cesium strontium tin selenide (Cs4SrSn3Se9) (R3); GLLB-SC; calculated E_g,dir − E_g (GLLB-SC) 0.00 eV
rutile (titanium dioxide); GLLB-SC; calculated E_g,dir − E_g (GLLB-SC) 0.00 eV
Mg2Si2AsP3 (C2); GLLB-SC; calculated E_g,dir − E_g (GLLB-SC) 0.00 eV
lithium iron hydride (Li6FeH8) (Fm-3m); GLLB-SC; calculated E_g,dir − E_g (GLLB-SC) 0.00 eV
GaAsSe (Pnma); GLLB-SC; calculated E_g,dir − E_g (GLLB-SC) 0.00 eV
SiAs4Se8 (F-43m); GLLB-SC; calculated E_g,dir − E_g (GLLB-SC) 0.65 eV
Mg2FeH6 (Fm-3m); GLLB-SC; calculated E_g,dir − E_g (GLLB-SC) 0.00 eV